DFT results

According to HSEsol, the (010) Au<sub>4</sub>CuGa<sub>2</sub> surface [Pbam, orthorhombic] (t<sub>film</sub> = 12.0 Å) has a calculated electronic band gap of 0.00 eV.
According to r²SCAN, Zr<sub>4</sub>InN<sub>2</sub> [Cmcm, orthorhombic] has a unit-cell edge length a of 3.431 Å, a b lattice parameter of 11.42 Å and a c-axis lattice parameter of 11.84 Å.
At the LDA level, PbCdSn<sub>2</sub>SeS<sub>3</sub> [Cm, monoclinic] shows a hole conductivity effective mass (directional harmonic mean) of 0.185 mₑ.
According to optB86b-vdW, As<sub>Ge</sub> in Ni<sub>5</sub>Al<sub>2</sub>Ge [C2/m, monoclinic] (on 1 of 4 sublattice sites) has a mean density of states in a window of roughly ±0.4 eV centred on E<sub>F</sub> of 0.567 states/eV per atom.
At the GGA-PBEsol level, PtAu3 [I4/mmm] shows a heat of formation of 0.03 eV/atom.
According to HSE, neutral Va<sub>Ge</sub> (next to 2 Ge, 5 Pt and 1 W) in WPt<sub>2</sub>Ge<sub>3</sub> [Pmc2<sub>1</sub>, orthorhombic] (relative to the pure elements, supercell of 24 atoms) (remark: doubtful: it includes the strain energy of another functional's geometry) has a defect formation enthalpy ΔH<sub>f</sub> of 2.67 eV.
At the GGA-PBEsol level, Au substituting for Pd in Cs2PdTe2 [Pbam] (1 in 8) (remark: doubtful: it relaxed to a cell whose proportions differ from the given one's by over 8%) shows a substitutional energy of 0.79 eV.
At the HSE level, neutral Mg<sub>Y</sub> in Mg<sub>3</sub>Y<sub>3</sub>IrPt<sub>2</sub> [P31m, trigonal] (relative to the pure elements, supercell of 27 atoms) (remark: doubtful: it includes the strain energy of another functional's geometry) shows a defect formation enthalpy ΔH<sub>f</sub> of 0.93 eV.
According to AM05+U, BaSrTiSnO<sub>6</sub> [F-43m, cubic] has a Debye characteristic temperature from elastic data of 565.7 K.
At the vdW-DF level, the (100) surface of YBO2Se [Cmc21] (8.4 Å film) shows a valence band maximum below the vacuum level of 5.07 eV.
According to GGA-PBEsol, neutral In<sub>P</sub> (site 1 of 5) in ordered InP<sub>0.625</sub>As<sub>0.375</sub> [P3m1, trigonal] (periodic cell with 48 atoms) (remark: doubtful: the moment doesn't fit the electron count, so bands are partly filled on this k-mesh) has a net spin magnetization integrated over the cell of 1.556 Bohr magnetons and a maximum spin magnetic moment on a single atom of 0.198 Bohr magnetons.
At the WC level, AgCu<sub>2</sub>Zn<sub>3</sub> [P4/mmm, tetragonal] shows a heat of formation of -0.10 eV/atom.
According to SG4, Ga substituting for W (next to 6 Se) in NbW3S2Se6 [Imm2] (1 in 6) has a mean density of states in a window of roughly ±0.4 eV centred on E<sub>F</sub> of 0.488 states/eV per atom.
According to HISS, Li<sub>Au</sub> in ZrAu [P4/mmm, tetragonal] (on 1 of 16 sublattice sites) (remark: doubtful: it relaxed to a cell whose proportions differ from the given one's by over 8%) has a mean density of states in a window of roughly ±0.4 eV centred on E<sub>F</sub> of 0.819 states/eV per atom.
At the HSE06+D3 level, TaVMo<sub>2</sub>O<sub>11</sub> [R3m, rhombohedral] shows a volume per atom of 14.7 Å3/atom.
At the PET-OMat-S (machine-learned potential) level, neutral Va<sub>In</sub> (site 7 of 7) in ordered In<sub>0.875</sub>Ga<sub>0.125</sub>As<sub>0.625</sub>Sb<sub>0.375</sub> [Pm, monoclinic] (relative to the pure elements, supercell of 32 atoms) shows a defect formation enthalpy ΔH<sub>f</sub> of 2.18 eV.